## Al(111) (clean surface), ordered monolayer of the phosphonic acid C12H11O3P (R-PO(OH)2 → RPO3H* + ½ H2, R = biphenyl-4-yl), areal density 3.63 nm⁻², 1-molecule supercell
r2SCAN+rVV10 on rev-vdW-DF2 geometries results
remark: not checked against measurements
work function of the surface without the monolayer: 4.17 eV